Si6Ge5Sn (P3m1) | DFT-PBEsol | formation enthalpy 0.06 eV atom⁻¹
Zn6P3I2Cl, two-dimensional crystal | DFT-PBEsol | formation enthalpy -0.35 eV atom⁻¹
high quartz (SiO2) | DFT-PBE (remark: doubtful: it includes the strain energy of another functional's geometry) | formation enthalpy -2.84 eV atom⁻¹; vs lab value: SiO2 (low quartz, P3121): formation enthalpy -910.86 kJ/mol, or -3.1468 eV/atom (298.15 K, fluorine combustion calorimetry)
In3Ga2P4As (R3m) | DFT-PBEsol | formation enthalpy -0.25 eV atom⁻¹
Hf3TiS8 (P2/m), two-dimensional crystal, 1 monolayer | PBE+D3(BJ) | formation enthalpy -1.53 eV atom⁻¹
SnSi3 (Pmma) | PET-MAD-S 1.6 (machine-learned potential) | formation enthalpy 0.12 eV atom⁻¹
TaZr3Si4 (Pm) | DFT-r2SCAN (remark: doubtful: it includes the strain energy of another functional's geometry) | formation enthalpy -0.83 eV atom⁻¹
Mo2ReS5Se (Cm), two-dimensional crystal, 1 monolayer | PET-OMat-S (machine-learned potential) (remark: doubtful: it includes the strain energy of another functional's geometry) | formation enthalpy -0.69 eV atom⁻¹
1T-TiSe2, two-dimensional crystal, 1 monolayer | DFT-PBEsol (remark: doubtful: it includes the strain energy of another functional's geometry) | formation enthalpy -1.09 eV atom⁻¹
antifluorite Rb2S | DFT-r2SCAN | formation enthalpy -1.22 eV atom⁻¹; vs lab value: formation enthalpy -365 kJ/mol (298 K)
Pb2MoWO8 (I-4) | WC (remark: doubtful: it includes the strain energy of another functional's geometry) | formation enthalpy -1.89 eV atom⁻¹
LiNO3 (R-3c) | DFT (LDA) | formation enthalpy -1.35 eV atom⁻¹; vs lab value: formation enthalpy -482.2 kJ/mol, or -0.9995 eV/atom (298 K)
As2Se3 (R-3m), two-dimensional crystal, 1 monolayer | r²SCAN+rVV10 (remark: doubtful: it includes the strain energy of another functional's geometry) | formation enthalpy -0.05 eV atom⁻¹
Hf2Zr2P4I3Cl, sheet | DFT-r2SCAN (remark: doubtful: it includes the strain energy of another functional's geometry) | formation enthalpy -1.10 eV atom⁻¹
Zn2PBr (P3m1) | PBE+D3(BJ) | formation enthalpy -0.40 eV atom⁻¹
Y2Sc3N5 (Immm) | PET-OMat-S (machine-learned potential) | formation enthalpy -1.85 eV atom⁻¹